{"compound": "β-Si₃N₄", "space_group": "P6₃/m", "system": "arsenic incorporated on the nitrogen sublattice, 6h N site, charge -2, As relaxed off the site", "method": "r²SCAN", "As off-centering distance d_off [Å]": 0.96}
{"compound": "Ge,Ce-codoped polar orthorhombic Hf₀.₅Zr₀.₅O₂ (Pca2₁) with 3.12% Ge and 3.12% Ce on the cation sites", "system": "stress-free, one quasi-random Hf15Zr15GeCeO64 cell, uniform polarization reversal with the polar and spacer layers swapping roles", "method": "LDA", "remark": "not checked against measurements", "energy difference between the reversed and initial states at fixed dopant positions [meV per formula unit]": 2.4, "c-axis spontaneous polarization, half the polarization change on switching [μC/cm²]": 51.8}
{"compound": "Si", "space_group": "Fd3̄m", "system": "cleavage along a (111) plane doped with As at Si sites, 7.8 As per nm² or 1 per primitive cell of the plane, neutral cell, cut between atomic planes 2.36 Å apart, with As in the crystal before cleaving", "method": "r²SCAN", "remark": "the guests' form in the crystal is probably only metastable", "partial charge on arsenic from Bader analysis [e]": -1.06, "minimum As-Si distance [Å]": 2.39, "elongation along the sheet normal [Å]": 0.03}
{"compound": "zircon (ZrSiO₄)", "system": "defect pair of phosphorus incorporated on the silicon sublattice and a missing silicon atom, charge -3", "method": "r²SCAN", "Bader atomic charge at a single O site (distance to defect centre: 4.3 Å) [e]": -1.49}